First-principles data

Formula; Symmetry; System; Theory; Surface energy [J/m²]
Fe2 Ga1 Tc1 (111); I4/mmm; -; r²SCAN; 2.08
Hf3 Ni2 Zr2 (100); Cmmm; spin-paired calculation; r²SCAN; 1.82